When MgZnF4 (C2/m) is calculated with r2SCAN+rVV10, the electron effective mass along b is 0.51 m_e, the conduction-band effective mass at 3° from the c axis is 0.52 m_e and the effective mass of electrons at an angle of 3° to the normal of the (100) plane is 0.63 m_e.
When SrAg₂GaF₈ (P2/m, no. 10) is calculated with r2SCAN + SOC, the E_MAE is 0.076 meV per magnetic atom and the spin magnetization is 0.07 T.
We ran r²SCAN on Zr₃Au₄Sn₄ (I-42m, no. 121) and found that its effective mass of electrons is 0.66 m_e.
When ZnSnGe₂Cl₈ (P-1, no. 2) is calculated with r2SCAN+rVV10, the effective mass of electrons is 0.89 m_e.